Within r2SCAN, the (110) face of Zn3CuHf4 (P4/mmm, No. 123) (d_slab = 9.1 Å) is found to have a work function of 4.28 eV. The (010) surface of CaMg5Sn6 (C2/m) (14.3 Å film) was studied in rev-vdW-DF2, where its work function equals 4.03 eV. Within vdW-DF-cx, the (11-20) surface of Hf2ZrN2 (R3m) (11.2 Å film) is found to have a work function of 2.94 eV. The (110) face of SnAuPd (I4mm, No. 107) (d_slab = 12.5 Å) was studied in HSE06, where its work function equals 4.66 eV. The (11-20) face of BiY4Mg3 (R-3m, No. 166) (d_slab = 10.6 Å) was studied in PBEsol, where its work function equals 3.66 eV. Within PBEsol, the (010) face of SnNiCuAg (Ama2, No. 40) (d_slab = 13.4 Å) is found to have a work function of 4.48 eV. Within PBEsol+SOC, a (100) film of Pt4In (about 9 Å thick ({310} on the underlying cubic axes), with Ni for the outermost Pt) is found to have a work function of 4.78 eV. Within LDA, a Cd substitutional on Sb (Cd(Sb)) in a sheet of Cu2Sb2S5 (substituted fraction x = 1/8) (remark: doubtful) is found to have a work function of 5.93 eV. Within PBEsol, the (101) face of Au4Pt (I4/m, No. 87) (d_slab = 3.4 Å) is found to have a work function of 5.31 eV. Within LDA, the (001) surface of SrRhAs (P213) (6.5 Å film) is found to have a work function of 3.51 eV. The (001) surface of Sc4CSn2 (I4/mmm) (22.2 Å film) was studied in MS0, where its work function equals 3.53 eV. Within r2SCAN+SOC, the (110) face of Mo4VTa5 (P4/mmm, No. 123) (d_slab = 9.0 Å) is found to have a work function of 4.72 eV. The (11-20) face of GaPdSrBa (R3m, No. 160) (d_slab = 4.4 Å) was studied in HSE06, where its work function equals 2.63 eV. The (11-20) surface of Au2Zn3 (P-3m1) (8.6 Å film) was studied in PBEsol, where its work function equals 4.65 eV. Within HISS, the (001) surface of V5Ru2 (C2/m) (13.1 Å film) is found to have a work function of 3.74 eV. A (10-11)-oriented slab of Ga2Fe3 (thickness ~8 Å, Cu replacing the outermost Fe atoms) was studied in r2SCAN (remark: doubtful), where its work function equals 4.58 eV. The (11-20) face of delta-Al3Pd2 (d_slab = 6.3 Å) was studied in optPBE-vdW, where its work function equals 4.72 eV. The (110) face of full-Heusler SnNi2Zr (d_slab = 8.8 Å) was studied in LDA, where its work function equals 3.99 eV. A (100)-oriented slab of Ga2ZnV (around 9 Å in thickness) was studied in PBEsol, where its work function equals 4.43 eV. The (001) face of AlPtLu (Pnma, No. 62) (d_slab = 11.5 Å) was studied in r2SCAN+SOC, where its work function equals 3.44 eV. Within HISS, the (110) face of RuHfSb (F-43m, No. 216) (d_slab = 17.7 Å) is found to have a work function of 4.08 eV. The (110) face of Al3Zr2 (P4/m, No. 83) (d_slab = 4.7 Å) was studied in HSE06, where its work function equals 3.60 eV. Within r2SCAN, a neutral missing H atom (V(H)) (10-fold site) in a sheet of LuH2Br (32 atoms per supercell) (remark: doubtful) is found to have a work function of 3.98 eV. Within r2SCAN, the (100) face of Ni2Hf2Mg (P4/mbm, No. 127) (d_slab = 14.4 Å) is found to have a work function of 3.86 eV.